CaHfNbIr2 in I-4m2
functional: r2SCAN
real permittivity ε′ at 633 nm: 2.1
imaginary part of the relative permittivity at 633 nm: 12